DFT results

Crystal; Symmetry; System; Method; Remark; Result; measured
orthorhombic La₃RuGa; Fmmm; -; PET-MAD-S 1.6 (machine-learned potential); -; lowest ω_opt(Γ) (< 0 if imaginary) 20.54 1/cm; -
cytosine monohydrate (C₄H₇N₃O₂); -; -; rVV10; -; harmonic average of the effective mass of holes over crystal directions 4.411 mₑ; -
orthorhombic SrCuMn₂F₈; Cmmm; -; DFT (r2SCAN); doubtful; total magnetic moment per atom 0.8 μB per atom; -
triclinic C₂H₇N₃Se₂; P1̄; -; DFT-LDA; doubtful; harmonic average of the effective mass of holes over crystal directions 2.609 mₑ; -
hexagonal Sc₄GaC₂Pb; P6̄m2; -; hybrid DFT (HSE06); -; "single-crystal elastic constant C33 210.8 GPa; single-crystal elastic constant C44 56.65 GPa; Poisson's ratio (Voigt–Reuss–Hill average) 0.214; v_L (polycrystal) 5.793 km s⁻¹; v_t (polycrystal) 3.492 km s⁻¹; Debye temperature (elastic) 438.8 K"; -
CrSbO4; Cmmm; -; DFT (r2SCAN); -; "ρ 6.095 g/cc; average nearest-neighbour interatomic distance 1.974 Å; a-axis lattice constant 6.397 Å; unit-cell parameter b 6.558 Å; cell length c 3.089 Å; average of the 6 shortest interatomic distances from the Cr site 1.988 Å"; -
tetragonal TaNi₆Cd; P4/mmm; -3% (001) biaxial strain, out-of-plane dimension fixed; SevenNet-l3i5 (machine-learned potential); -; "strain energy 32.25 meV atom⁻¹; mean in-plane stress (negative in compression) -14.85 GPa"; -
CuTiO3; Pnma; -; DFT (PBEsol); -; "density of electronic states g(E) within roughly 0.4 eV on either side of the Fermi level 0.538 states/eV per atom; spin polarization near E_F -65.26 %; largest atomic spin magnetic moment 0.573 μB"; -
cubic HgO; Pm3̄m; -; HSEsol; -; calculated VBM–CBM gap 0.0 eV; HgO (montroydite, Pnma): band gap 1.9 eV
trigonal Mg₆S₂SeTe₃; P3m1; -; hybrid DFT (HSE06); -; calculated VBM–CBM gap 2.4 eV; -
trigonal PbGe₃C₂; P3m1; biaxially strained by -1.5% in the (112̄0) plane; MS0; -; "density of electronic states g(E) within roughly 0.2 eV on either side of the Fermi level 0.094 states/eV per atom; strain energy 4.955 meV atom⁻¹; mean in-plane stress (negative in compression) -3.078 GPa"; -
orthorhombic Lu₂Pd₅B₄; Fmmm; -; DFT (r2SCAN); -; E_form -0.4 eV atom⁻¹; -
body-centered cubic Sn; -; under 4.5 GPa pressure; DFT (r2SCAN); -; "a-axis lattice constant 3.683 Å; ρ 7.893 g/cc; average nearest-neighbour interatomic distance 3.189 Å; shortest Sn–neighbor distance in the first coordination shell 3.189 Å; longest Sn–neighbour distance in the first coordination sphere 3.189 Å; volume change -7.050 %"; Sn (white tin (tetragonal), I41/amd) at ambient pressure: density 7.31 g/cm³
hexagonal VCu₃; P6₃/mmc; -; DFT (PBEsol); not the ground state; lowest ω_opt(Γ) (< 0 if imaginary) 97.77 1/cm; -
KLuO2; P63/mmc; at 20 GPa; AM05; -; volume 13 Å3/atom; -
Fe2Co5Ni; I4/mmm; -3% uniaxial strain along [001]; hybrid DFT (HSE06); doubtful: the cells may be in different spin or electronic states, so their differences needn't come from the stated change; "density of electronic states g(E) within roughly 0.2 eV on either side of the Fermi level 0.436 states/eV per atom; spin polarization near E_F -50.18 %; largest atomic spin magnetic moment 3.178 μB"; -